At the TASK level, BaBAsO$_5$ (space group P3$_1$21, no. 152) shows a computed excess of the least direct gap over the band gap in TASK of 0.00 eV. According to DFT (r2SCAN), the (100) facet of antiperovskite PdFe$_3$N has a surface energy of 1.79 J/m².